Simulation summary

formula; space group; case; method; remark; result
fcc silver; -; substitutional titanium impurity; DFT-PBEsol; this method missed its lab check; "hydrostatic strain-induced shift in formation energy at ΔV/V = -1.5% -1 meV; hydrostatic strain-induced shift in formation energy at ΔV/V = +1.5% 1 meV; strain-induced change in formation energy, (111) biaxial strain of -2% 0 meV; strain-induced change in formation energy, (111) biaxial strain of +2% 14 meV; change in defect formation energy at -1% strain under uniaxial stress along [100] -1 meV; change in defect formation energy at +1% strain under uniaxial stress along [100] -1 meV"
IrAl; Pm-3m; free-standing 0.57 nm diameter [110] nanowire, 8 atoms per repeat, as Al4Ir4, 300 K, current along the wire; PBEsol on rescaled r2SCAN geometries; not checked against measurements; "ballistic conductance for a Fermi level shift of -0.2 eV 2.05 G₀; ballistic conductance for a Fermi level shift of -0.1 eV 1.11 G₀; ballistic conductance for a Fermi level shift of +0.1 eV 1.69 G₀; ballistic conductance for a Fermi level shift of +0.2 eV 3.70 G₀"
gas-phase dissociation SiMe(CF3) → Si(CF3) + CH3; -; -; r2SCAN-D4//ωB97X-D3(BJ); not checked against measurements; D_0 3.05 eV
Al(CH3CH(CH2)CH3)2* + ScCl3* → Al(CH3CH(CH2)CH3)2Cl* + ScCl2* on the Al/Sc-terminated Al3Sc(111) surface; -; -; RPBE//rev-vdW-DF2; this method puts whole depositions too far uphill; reaction energy E_rxn, non-interacting separate adsorbates 0.82 eV
V_O with added H near the a-Al2O3/a-InGa3Zn2O8 interface; -; 2.6 Å from interface 1 on the amorphous InGa3Zn2O8 side; DFT-HSE06; "one site in one model; includes a wider rearrangement of the stack; a lower structure may be missing; the passivant doesn't stay bonded at the defect; not checked against measurements"; reaction energy of passivation with H2 as the atomic reservoir, E_F at midgap of amorphous InGa3Zn2O8 (negative if exothermic) -1.53 eV
cubic indium oxide; -; indium-site palladium, q = +1, In site (6 × O, 2.18 Å); DFT-r2SCAN; -; "mean Bader charge on 6 O atoms at 2.0 Å from the defect centre -1.11 e; mean Bader charge on 6 In atoms at 3.3 Å from the defect centre 1.93 e; mean Bader charge on 4 In atoms at 3.8 Å from the defect centre 1.93 e; mean Bader charge on 2 O atoms at 4.1 Å from the defect centre -1.28 e"
Pd (palladium); Fm-3m; N at a vacancy trap site, N coordination: 5 Pd, incl. E_f(vacancy), N source: NH3, H2 released; DFT-r2SCAN; "not checked against measurements; run without spin, though r2SCAN would give the crystal moments"; "solution energy E_sol excluding zero-point energy 3.14 eV; dissolution energy including zero-point vibrational energy 2.71 eV"
extra Mo atom in organosilicate glass (SiCOH) with one methyl group to each Si; -; average of the lowest-energy sites of the cells; PBEsol on r2SCAN geometries; "not checked against measurements; the glass is a bond-switching model"; "(+/2+) level relative to the valence band maximum 1.42 eV; (0/+) level relative to the valence band maximum 2.87 eV"
OH-terminated amorphous SiO2 (4.1 OH nm⁻²); -; "reaction [C2H5O]* + MoCl5 → Cl* + [C2H5O]MoCl4 at a full inhibitor layer of ethanol (bound by EtOH + OH* → C2H5O* + H2O; 3.4 per nm²), at a gas pressure of 10 Pa, in a 1.45 nm² simulation cell"; transition-state theory on rev-vdW-DF2//r2SCAN+rVV10; "not checked against measurements; one patch of a glass that a learned potential made; the slab has a lower form; with estimated vibrations"; "Arrhenius activation energy of the reaction from the adsorbed state at 400 °C 1.02 eV; log10 of the rate constant from the adsorbed state in s⁻¹ at 400 °C 3.5; log10 of the backward rate constant (s⁻¹) at 400 °C 4.0; log10 of the reactive sticking coefficient at 400 °C -10.0"
reaction MoCp(CO)2(NO)* → Mo(cyclo[CCHCHCHCH])(CO)2(NO)* + H* on Mo(110) precovered with 11.4 H per nm²; -; simulation cell of 1.75 nm² in the surface plane; harmonic transition-state theory on r2SCAN+rVV10//rev-vdW-DF2; "the same calculation in rev-vdW-DF2 missed its lab check on clean surfaces' barriers; an adsorbed state may be short-lived; the barrier may be too high, as the path starts above the reactants' lowest state; may be too fast, as any rise to the separated fragments isn't counted"; "log10 k_f(200 °C) in s⁻¹ -6.6; log10 k_f(300 °C) in s⁻¹ -3.1; log10 k_f(400 °C) in s⁻¹ -0.6"
N on O's site in amorphous Ga-Zn oxide (Ga:Zn = 2:1); -; at an O site originally bonded to Ga at 1.81 Å, Ga at 1.88 Å, Zn at 1.99 Å; HSE06 (relaxed in HSE06); "a learned potential made the glass; not checked against measurements, and a related check on crystals missed; one site in one model"; effective Hubbard correlation energy U of the defect 0.67 eV
solid Al(hmds)(C7H13N)H2 (C7H13N has SMILES C1CN2CCC1CC2); -; molecular crystal, space group P21/c, 4 formula units per primitive cell, hypothetical packing copied from the Ga analogue; PBE0-D4//rev-vdW-DF2; the same calculation in rev-vdW-DF2 missed its lab check on differences between like compounds; "vibrationless sublimation energy Δ_subE at 0 K 113.9 kJ mol⁻¹; Δ_subH at 298 K (approximated by static Δ_subE − 2RT) 109.0 kJ mol⁻¹; D4 vdW part of the vibrationless sublimation energy 118.8 kJ mol⁻¹"
amorphous In-Ga-Zn oxide (In:Ga:Zn = 2:1:2); -; "Zn atom (bonded to 5 O; 3.54 Å from the defect) at interstitial H (charge +1; as a hydroxyl; nearest metals Ga at 2.3 Å, Ga at 2.5 Å, Zn at 2.7 Å, Ga at 3.3 Å and In at 3.3 Å)"; HSE06 on r2SCAN geometries; "such values missed their lab check; a learned potential made the glass; includes a lasting rearrangement of the glass"; QCC C_Q for Zn-67 -25.6 MHz
Ga substituting for one Ni atom at a depth of 0.7 Å in Si-terminated NiSi2(111); -; Ga displaced from the lattice site after relaxation; r2SCAN+rVV10 on rescaled rev-vdW-DF2 geometries; the same calculation in rev-vdW-DF2 missed its lab check on pure metals; "ΔE for host + GaH3(g) → host with Ga replacing one Ni + 3/2 H2(g) + Ni(s, ferromagnetic) 0.54 eV; seg. energy (ref. like site at depth 3.8 Å, negative favors this site) -1.70 eV"
gas-phase fragmentation pathway [LuCl]⁻ → [Cl]⁻ + Lu; -; -; ωB97M-V//ωB97X-D3(BJ); "not checked against measurements; includes a large, rough spin-orbit shift; an atom's spin-orbit lowering may be too small; more diffuse functions might bind the anion more"; ΔE of dissociation at 0 K 2.24 eV
Sn-substituted Pca2₁ HfO2, 6.25% of cation sites; -; ε_biax = +2%, (001) film, one Hf30Sn2O64 SQS, monodomain, axes: 1 long, 3 along P (P = 0 in fluorite); DFT-r2SCAN; not checked against measurements; "33 component of the piezoelectric stress tensor e -2.37 C/m2; 31 component of the piezoelectric stress tensor e -4.19 C/m2; 32 component of the piezoelectric stress tensor e -2.16 C/m2; 15 component of the piezoelectric stress tensor e -0.78 C/m2; 24 component of the piezoelectric stress tensor e 0.32 C/m2"